Simulation summary

CsTl2MnCl5 [I4/mcm]
functional: r2SCAN+U+rVV10 shifted to the HSE06 gap
refractive index at 589 nm (E ⊥ c): 1.97
RI at 589 nm (along c): 1.94

CsSnIBr2 [P4/mmm]
functional: r2SCAN+rVV10 shifted to the HSE06 gap
refractive index at 589 nm (E ⊥ c): 2.71
RI at 589 nm (along c): 2.85

Tl2PbTe2 [R-3m]
functional: r2SCAN+rVV10 shifted to the HSE06 gap
refractive index at 589 nm (E ⊥ c): 7.46
RI at 589 nm (along c): 6.92

TlCsSeO4 [I-4, no. 82]
functional: r2SCAN+rVV10 shifted to the HSE06 gap
refractive index at 589 nm (E ⊥ c): 1.68
RI at 589 nm (along c): 1.66

NaCuF3 [P21/c]
functional: r2SCAN shifted to the HSE06 gap
refractive index at 589 nm in a direction 21° from the a axis: 1.53
refractive index along the b axis at 589 nm: 1.54
index of refraction at 589 nm for light polarized 11° from the c-axis: 1.58

lead cadmium iodide Pb2CdI6 [P-31m, no. 162]
functional: r2SCAN shifted to the HSE06 gap with spin–orbit coupling
refractive index at 589 nm (E ⊥ c): 2.78
RI at 589 nm (along c): 2.62

niobium bromide NbBr4 [C2/m, no. 12]
functional: r2SCAN+rVV10 shifted to the HSE06 gap
n(589 nm) for E ⊥ bc: 2.35
refractive index along the b axis at 589 nm: 2.88
RI at 589 nm (along c): 2.97

rubidium nickel chromium sulfide Rb2NiCrS4 [Fddd, no. 70]
functional: r2SCAN+rVV10 shifted to the HSE06 gap
na(589 nm): 3.80
refractive index along the b axis at 589 nm: 2.28
RI at 589 nm (along c): 2.33

indium ruthenium fluoride InRuF6 [R-3, no. 148]
functional: r2SCAN shifted to the HSE06 gap
refractive index at 589 nm (E ⊥ c): 1.64
RI at 589 nm (along c): 1.65

calcium gallium oxide CaGa2O4 [P21/c, no. 14]
functional: r2SCAN shifted to the HSE06 gap
refractive index at 589 nm in a direction 7° from the a axis: 1.76
refractive index along the b axis at 589 nm: 1.79
refractive index approximately perpendicular to (001) at a wavelength of 589 nm: 1.80
lab value: CaGa2O4 (phase not stated): refractive index = 1.751 (at 589 nm, least principal value)

RbTl2I3 [I4/mmm]
functional: r2SCAN+rVV10 shifted to the HSE06 gap
refractive index at 589 nm (E ⊥ c): 2.28
RI at 589 nm (along c): 2.25

Fe4OF7 [P21]
functional: r2SCAN+U shifted to the HSE06 gap
index of refraction at 589 nm for light polarized 20° from the c-axis: 1.67
refractive index along the b axis at 589 nm: 1.71
refractive index at 589 nm in a direction 20° from the a axis: 1.90